Simulation summary

Q: What does GFN1-xTB (tight binding) give for Ga substituting for Ge in GeSi7 (R3) (1 in 4)?
A: The density of states within about 0.4 eV of the Fermi level is 0.281 states/eV per atom.

Task: estimate the GGA-PBEsol result for a neutral In-on-Ag antisite in φ-AgIn2 (I4/mcm) (24-atom cell).
Answer: density of states within about 0.4 eV of the Fermi level 0.384 states/eV per atom